Ag2Al2Te3Se (space group C2), face: (1 1 -1) | a search for surface states (r²SCAN+rVV10) (remark: may differ on a face or cut of like energy) | computed part of the energy gap E_g taken up by surface states 0.00 eV | computed energy by which filled surface states extend into the bandgap 0.00 eV | computed band gap narrowing due to unoccupied surface states 0.00 eV
indium telluride InTe3 (space group Cmcm), (010) surface | r²SCAN+rVV10 | workfunction 4.88 eV
Mg3RhSn (space group Cmcm), (023) surface | r²SCAN | workfunction 3.54 eV
Pd-Cu-Ga compound Pd3CuGa (space group Cmmm) | r²SCAN | shear modulus μ 47 GPa | Young's modulus 130 GPa